First-principles data

With RPBE, we obtain for W impurity at the hcp Ru (10-11)[1-210] symmetric tilt GB (solute coverage 1.52 atoms/nm²) (remark: the same calculation in r2SCAN missed its lab check) a segregation energy at the most stable site, relative to the most stable site in bulk Ru (negative = bound) of -0.19 eV.